Simulation summary

Crystal, Symmetry, Case, Method, Remark, Result
AlH2I adsorbed on Al/Cu-terminated η2-CuAl (001) (b < c < a axis convention), -, -, optB88-vdW//rev-vdW-DF2, the same calculation in rev-vdW-DF2 missed its lab check, adsorption energy (negative values indicate binding) -2.24 eV; formation energy w.r.t. Al(s) + HI(g) + H2(g) -2.48 eV
gas-phase reaction between Ta(CH3)3Cl2 and CH3 yielding Ta(CH3)3Cl and CH3Cl by abstraction, -, -, ωB97X-D3(BJ), -, "reaction entropy ΔSr (298 K, 1 bar) 35.9 J/(mol K); ZPE contribution to the enthalpy of reaction 10.6 kJ mol⁻¹"
Mo3Si, Pm-3n, Cl migration by the interstitial mechanism, PBEsol + harmonic transition-state theory on rescaled r2SCAN geometries and vibrations, "not checked against measurements; one hop wasn't confirmed by a DFT saddle, so a barrier may be higher; most of the impurity would be trapped at vacancies, so a measured diffusivity would be lower", log10 of the diffusion coefficient in m²/s at 100 °C -9.3; log10 of the diffusion coefficient in m²/s at 400 °C -8.4; log10 of the diffusion coefficient in m²/s at 800 °C -8.0; Arrhenius activation energy Ea of diffusion at 400 °C 0.14 eV; base-10 logarithm of the Arrhenius prefactor for diffusion in m²/s at 400 °C -7.3
"bare Si(100), with buckled dimers (p(2×2))", -, "band of the symmetric C-H stretch of CH3 bonded to N (5 modes per cell) at the reacting site after the step HfCp(NMe2)3 → Hf(C5H5)(NMe2)2* + NMe2*, 1.2 nm² cell", r2SCAN+rVV10, not checked against measurements; the product may have lower forms, infrared intensity per cell for polarization perpendicular to the surface 83 km/mol
gas-phase dissociative electron attachment e⁻ + Ni(CO)2(CNMe) → Ni(CO)(CNMe)⁻ + CO, -, CNMe: methyl isocyanide, CCSD(T)//ωB97X-D3(BJ), not checked against measurements; some of this molecule's thresholds have a large triples correction; spin-contaminated, thermochemical threshold at 0 K 1.22 eV
adsorbed O atom on Al3Sc(111) with mixed Al–Sc termination, -, "least strongly bound atom of the O adlayer (10.3 nm⁻², 9 per cell), lowest-energy site, other adatoms remaining on the surface", rev-vdW-DF2, "the layer reconstructs the surface, and other reconstructions may be lower", shortest O–Sc distance 2.34 Å
polar Pca2₁ phase of Hf0.5Zr0.5O2 with 12.5 cat.% Ti, -, "(111) film, -2% biaxial strain, Hf14Zr14Ti4O64 SQS cell, single domain, axis 1 = long axis, axis 3 ∥ P (fluorite reference)", r2SCAN meta-GGA, not checked against measurements, stiffness matrix element C11 372 GPa; stiffness matrix element C22 403 GPa; stiffness matrix element C33 387 GPa; stiffness matrix element C23 128 GPa; stiffness matrix element C13 103 GPa; stiffness matrix element C12 145 GPa
"Ir(111) + 0.25 ML O (fcc hollow, 2×2) + 7.9 F/nm²", -, 1.02 nm^2 surface supercell, r2SCAN+rVV10, "a rebuilt layer, which a real surface needn't reach", mean QTAIM (Bader) atomic charge of added F bonded to 1 Ir -0.51 e; ⟨d(F–Ir)⟩ for added F bonded to 1 Ir 1.899 Å
"layered hexagonal GaN co-doped with 12.5 cat% Ca and 12.5 cat% Ge, held flat", -, "zero stress, one Ga36Ca6Ge6N48 special quasirandom structure (SQS)", DFT (PBEsol), not checked against measurements, a 3.406 Å; c lattice parameter 4.630 Å
amorphous In-Zn mixed oxide with a molar In-to-Zn ratio of 1:2, -, "O atom (bonded to 1 In and 3 Zn; 3.09 Å from the defect) at interstitial H (charge +1; as a hydroxyl; nearest metals Zn at 2.3 Å, In at 2.7 Å, Zn at 2.8 Å, In at 2.9 Å and Zn at 3.0 Å)", r2SCAN meta-GGA, such values missed their lab check; a learned potential made the glass; includes a lasting rearrangement of the glass, ¹⁷O quadrupole coupling constant (C_Q) -2.33 MHz; asymmetry parameter of the nuclear quadrupole interaction 0.30
O-deficient orthorhombic Pca2_1 HfO2 with uncompensated vacancies on 3.12% of the O sites, -, "(111) film, +2% biaxial strain, Hf32O62 supercell, uniform polarization reversal via the tetragonal phase", DFT-LDA, not checked against measurements; the tetragonal structure is distorted, energy barrier for polarization reversal 67.0 meV per formula unit; energy difference between the reversed and initial states at fixed dopant positions 2.0 meV per formula unit; half of the polarisation reversal 2P_s along the c-axis 53.5 μC/cm2
gaseous ZnEt2(NH3), -, name: amminediethylzinc, G0W0@ωB97X-D3(BJ)//ωB97X-D3(BJ), not checked against measurements, "ionization energy of occupied level 2, counted from the highest, degenerate levels grouped 9.3 eV; ionization energy of occupied level 3, counted from the highest, degenerate levels grouped 11.7 eV; ionization energy of occupied level 4, counted from the highest, degenerate levels grouped 11.8 eV; ionization energy of occupied level 5, counted from the highest, degenerate levels grouped 12.0 eV; ionization energy of occupied level 6, counted from the highest, degenerate levels grouped 12.3 eV; ionization energy of occupied level 7, counted from the highest, degenerate levels grouped 12.5 eV"
amorphous In-Ga-Zn-O (In:Ga:Zn = 1:4:1), -, "Ga atom (with a share of the trapped electrons; neighbours O at 1.86, 1.87 and 2.03 Å; nearest metal Ga at 2.60 Å; 2.44 Å from the defect) at interstitial H (charge -1; as a hydroxyl; nearest metals Ga at 2.4 Å, Ga at 2.4 Å, Ga at 2.5 Å, In at 2.6 Å and Ga at 2.8 Å)", r2SCAN meta-GGA, "a learned potential made the glass; metals trap two of the electrons, and in HSE06 such forms are almost never as stable as charge +1; includes a lasting rearrangement of the glass", Δns in the atomic sphere relative to the same atom without the defect 0.10
amorphous Ga-Zn mixed oxide with a molar Ga-to-Zn ratio of 1:1, -, "O atom (bonded to 1 Ga and 3 Zn; 2.92 Å from the defect) at an O vacancy holding one H (charge -1; as H on metal; the missing O was bonded to 1 Ga and 3 Zn; nearest metals Ga at 1.8 Å, Zn at 2.6 Å, Zn at 2.6 Å, Zn at 2.7 Å and Ga at 2.8 Å)", LAK on r2SCAN geometries, such values missed their lab check; a learned potential made the glass; metals trap two of the electrons; includes a lasting rearrangement of the glass, ¹⁷O quadrupole coupling constant (C_Q) 3.45 MHz
isolated slab with 6 metal-atom layers built from bulk P42/nmc Hf0.5Zr0.5O2 in the (001) orientation, -, "hkl for a 3.6 × 3.6 × 5.2 Å cell, Hf/Zr planes alternating, 2 × (O → 2 F) per face per 26 Å²", one-shot HSE06 on r2SCAN+rVV10 orbitals and geometries, this method missed its lab check; it may have no barrier to the lower form; only metastable; the k-mesh can miss a band edge, ionization energy from the bulk VBM averaged over both surfaces 9.43 eV
bare a-Al2O3, -, "F atom (bonded to Al of the surface) of reacted WF6 (split into F5W (on Al and O) and F (on Al)), surface concentration Γ = 0.90 nm⁻²", HSE06 ΔSCF on r2SCAN+rVV10 geometries, "not checked against measurements; one small patch, and a learned potential made the glass; other products may be lower", F 1s core-level shift (CLS) from the line of F bound to W in gas-phase WF6 -3.01 eV
amorphous In-Ga mixed oxide with a molar In-to-Ga ratio of 1:5, -, "Ga atom (bonded to 5 O; 3.93 Å from the defect) at an O vacancy holding one H (charge -1; as H on metal; the missing O was bonded to 4 Ga; nearest metals Ga at 1.4 Å, Ga at 1.8 Å, Ga at 2.3 Å, Ga at 2.5 Å and Ga at 3.3 Å)", HSE06 on r2SCAN geometries, "such values missed their lab check; a learned potential made the glass; it may ionize in a larger cell; metals trap two of the electrons, and in HSE06 such forms are almost never as stable as charge +1", ⁷¹Ga QCC (C_Q) 27.0 MHz
rutile GeO2, P42/mnm, "N on O's site next to Si on Ge's site, charge 0, spin 1/2, about C2v symmetry, nucleus: Ge with 6 O at 1.88 to 1.93 Å, 4.41 Å from the atom with the most spin", r2SCAN on HSE06 geometries, the isotropic part lacks core polarization, ⁷³Ge Fermi contact hyperfine interaction 1.47 MHz; anisotropic ⁷³Ge hyperfine coupling constant b (A∥ = a + 2b) 0.04 MHz
AlNi3, Pm-3m, "random substitution of aluminum by nickel, defects on 2.9 out of 100 sites in the crystal or 12% of aluminum positions, ferromagnetic start, no atomic motion, orientational average, majority and minority spins conducting in parallel", r2SCAN + Kubo-Greenwood on PBEsol geometries, "the extrapolation to zero broadening is over 20% unsure; may be somewhat high, as the method gives the perfect crystal a resistivity too; spin mixing could raise it; spin-orbit coupling, which is left out, would probably raise it; functionals differ widely on it; any ferromagnetism of this host is weak, and may not be real; this functional tends to overestimate metals' moments", electrical resistivity in the T → 0 limit 18.1 micro-ohm cm; ρ_res/c (c = defect concentration) 6.3 μΩ cm per % of sites
CHCHCHCHC(ads) → CHCHCH(ads) + CHC(ads) on Mo5Si3(110) with Si termination, -, -, RPBE//rev-vdW-DF2, not checked against measurements, "reaction energy relative to isolated adsorbed species, without coadsorbate interactions 0.43 eV"
SiC, P63mc, "interstitial N at the Si core of the basal 90° Shockley partial, 4H polytype, Burgers vector 1/3⟨1-100⟩, line along ⟨11-20⟩, glide plane (0001), core structure: glide set, with the single-period reconstruction, one defect per 12.3 Å of line", dielectric-dependent r2SCAN hybrid on r2SCAN geometries, the same calculation in r2SCAN missed its lab check in Si, binding energy to the dislocation in charge state 0 (positive = attractive) 3.69 eV
HCHO* → HCO* + H* on Ru(0001) precovered with 5.9 Cl/nm², -, cell cross-section 1.02 nm^2, rev-vdW-DF2, -, "length of the breaking C-H bond in the transition state 1.48 Å; abs(ν_imag) at the TS, rigid slab 574 1/cm; q_ads(TS), net Bader charge -0.49 e; E_ZPE(TS) − E_ZPE(IS) -0.14 eV"
gas-phase ion-pair formation e⁻ + Fe(CO)4(PMe3) → Fe(CO)4⁻ + PMe3⁺ + e⁻, -, -, ωB97M-V//ωB97X-D3(BJ), not checked against measurements; the double hybrid and the other functionals disagree, thermochemical threshold at 0 K 7.72 eV
reaction MoH2(EtCp)2* → MoH(EtCp)2* + H* on Mo(110) precovered with 9.1 NH per nm², -, cell cross-section 1.75 nm^2, RPBE//rev-vdW-DF2, "the layer rearranges into a higher form than its reference, and a lower one may exist; an adsorbate's ring lies on the surface, and has nearly left its metal; the layer has a lower arrangement that the search missed; the barrier may be far too high, as the path may not begin at the reactant's lowest pose; the reactant is unbound in this method, so this means little", activation barrier relative to the adsorbed reactant 0.17 eV